Compound, Case, Theory, Remark, Result
HfO2 in the monoclinic P21/c phase with cation-site fractions of 3.12% Gd and 3.12% Sc and a compensating O-site vacancy fraction of 1.56%, "fully relaxed Hf30GdScO63 supercell, one special quasi-random structure", DFT-r2SCAN, not checked against measurements, ΔE vs. Pca2_1 -54.8 meV per formula unit
"InGaZnO4 (amorphous, low density, 5.24 g/cm³)", "O atom (bonded to 2 In and 2 Zn at 1.92 to 2.16 Å), quenched sample no. 2, free of defects", DFT-r2SCAN, such values missed their lab check; a learned potential made the glass, ¹⁷O quadrupolar coupling constant C_Q 2.16 MHz; asymmetry η_Q of the quadrupole coupling tensor 0.59
"an As dangling bond (backed by one As, one Ga and one In) near the interface of Al2O3 on As-terminated In0.5Ga0.5As(001)", "1.4 Å into the In0.5Ga0.5As from interface 2, the lower As-terminated (001) face of In0.5Ga0.5As against Al2O3, total charge 0, reaction: As• + H2 → As-H + H", RPBE, "one path at one site in one model; the released atom ends up bonded, not free; the end was held apart, and is no minimum; not checked against measurements", E_FS relative to neutral DB + H2(g) 1.03 eV
amorphous phase of In-Ga-Zn-O with 1:1:2 cation stoichiometry, "O atom (bonded to 2 Ga and 1 Zn; 2.66 Å from the defect) at an O vacancy (charge +2; the missing O was bonded to 2 In and 1 Ga; nearest metals In at 2.2 Å, Ga at 2.5 Å, In at 2.5 Å, Zn at 3.4 Å and In at 3.9 Å)", DFT-r2SCAN, "not checked against measurements; a learned potential made the glass; includes a lasting rearrangement of the glass; without the cell's charged background, about 0.2 eV higher per unit of positive charge; with the core hole its sign may differ", "O 1s binding energy shift in the initial-state approximation, relative to the O mean in the pristine film 0.41 eV; initial-state contribution to the O 1s binding energy shift, referenced to the same atom with no defect present 0.21 eV"
gaseous WO2H(OiPr)⁺, "doublet, cation of: hydrido(isopropoxo)dioxotungsten", ωB97X-D3(BJ), -, minimum center–ligand bond length r(W–O) 1.681 Å; longest center-to-ligand W–O distance 1.991 Å; distance between the central W atom and a coordinating H atom 1.716 Å; smallest H–W–O bond angle 105 degrees; largest hydrogen–tungsten–oxygen bond angle 118 degrees; smallest oxygen–tungsten–oxygen angle 108 degrees
substrate-free 1L-InSe with one adsorbed In atom, -, rev-vdW-DF2, -, stable charge state at midgap Fermi level 1 e
all-amorphous Al2O3-on-In3GaZn2O8 stack, model's 2 O atoms bonded to two Al and one Zn in the amorphous Al2O3 in a stack, PBEsol on HSE06 geometries, atoms' shifts narrowly missed their lab check; one small model of the interface; includes this model's interface dipole, "mean initial-state O 1s binding energy shift relative to the average in the amorphous In3GaZn2O8 interior -0.36 eV; minimum O 1s binding-energy shift in the initial-state approximation, referenced to the mean line inside the amorphous In3GaZn2O8 layer -0.63 eV; maximum O 1s binding-energy shift in the initial-state approximation, referenced to the mean in the amorphous In3GaZn2O8 interior -0.08 eV"
NH3 adsorbate on the unpassivated Ta-terminated θ-TaN(0001) surface, "intact molecule, surface coverage 1.12 nm^-2", r2SCAN+rVV10, "this method missed its lab check; the surface is metastable, as it has a lower form", "adsorption energy, negative when adsorption is favourable -1.35 eV"
aqueous-phase silicon–oxygen bond scission by HF in silicon oxynitride modeled as the SiF3-OSi(NH2)3 cluster, "1 M etchant, 3 more waters treated explicitly, associative channel", LC-ωPBE-D3(BJ)/SMD//B3LYP-D4, "this method missed its lab check; no saddle was found, so a constrained structure stands in for it; in ωB97M-V/SMD it lies below a neighboring minimum, so is no barrier from that side", "Gibbs energy of activation Δ‡G for TS1 measured from the isolated reactants (formation of the Si-O bond, 25 °C) 5.8 kJ/mol"
3C-SiC (F-43m) with In on 6.25% of the Si sites (3.0×10²¹ cm⁻³), "periodic array of neutral dopants, at the undoped r2SCAN lattice, no spin-orbit coupling", HSE06 on r2SCAN geometries, not checked against measurements; its carriers are neither clearly free nor bound, host-core-aligned shift of the conduction band minimum (CBM) with doping 0.212 eV; spectral weight retained by the conduction band edge 93 %; indium character of the conduction band edge 6.3 %
the reaction cyclo[CH(O)CH2CH2CHCHCH]* → cyclo[CH(O)CH2CHCHCHCH]* + H* on Mo(110), -, harmonic transition-state theory on RPBE//rev-vdW-DF2, -, "log10 k_fwd (s⁻¹) at 200 °C 11.0; log10 k_fwd (s⁻¹) at 300 °C 11.4; log10 k_fwd (s⁻¹) at 400 °C 11.6; log10 of the reverse rate constant in s⁻¹ at 300 °C, per site at unit coverages 7.0"
"(001)-(2×1) surface of Si with a Ge surface layer one atom thick, clean away from the reaction site", "reaction PH2* → PH* + H* (decomposition of an adsorbed fragment; the group's H moves to a surface Ge atom that is two bonds from its site, and its P atom bonds to a surface Ge atom that is two bonds from its site) at the two atoms of one dimer (Ge-PH2 and Ge-H), 2.36 nm² simulation cell", rev-vdW-DF2//r2SCAN+rVV10, "r2SCAN+rVV10 missed its lab check on barriers; a spin crossing wasn't calculated; a state with two lone dangling bonds may have a lower, spin-polarized form", "reaction barrier 1.31 eV; reverse barrier height E_b,rev 0.66 eV"
amorphous In-Ga-Zn oxide (In:Ga:Zn = 2:3:1), "O atom (bonded to 2 In and 2 Ga; 4.00 Å from the defect) at interstitial H (charge -1; as a hydroxyl; nearest metals Ga at 2.3 Å, Ga at 2.4 Å, Ga at 2.5 Å, In at 2.5 Å and In at 2.8 Å)", HSE06 on r2SCAN geometries, "such values missed their lab check; a learned potential made the glass; it may ionize in a larger cell; metals trap two of the electrons, and in HSE06 such forms are almost never as stable as charge +1", ¹⁷O quadrupolar coupling constant C_Q -2.35 MHz
the second transition state in the aqueous cleavage of the Ge-Sn bond of Ge(OH)3-SnH3 (a cluster model of GeSn) by water, "3 further explicit waters, in pure water, associative path; at this point: Ge-Sn breaks", ωB97M-V/SMD//B3LYP-D4, -, Wiberg bond index (WBI) for the Ge-Sn bond to the departing group 0.16; intrinsic atomic orbital partial charge on the central germanium atom 1.73 e; leaving Sn atom charge (IAO) -0.19 e
beta-Si3N4, "O–P defect pair (O_{N}–P_{Si}), charge -2, on the N site with 3 Si at 1.73 Å, atom: O with 2 Si at 1.63 Å, part of the defect", r2SCAN ΔSCF, such values missed their lab check, O 1s core-level shift with respect to O_N in the +1 charge state -3.37 eV; initial-state contribution to the O 1s core-level shift relative to substitutional O on the N site in charge state +1 -3.74 eV; final-state contribution to the O 1s core-level shift relative to O on the N site in charge state +1 0.37 eV
reaction MoCl5* + Si* → MoCl4* + SiCl* on Si-terminated tetragonal MoSi2(112) precovered with 16.9 Si per nm², periodic surface cell of 1.24 square nanometres, RPBE//rev-vdW-DF2, the layer has a lower arrangement that the search missed; the surface itself rearranges; the layer rearranges into a lower form than its reference, "transition-state energy relative to that on the clean surface, both referenced to the gas phase 0.64 eV"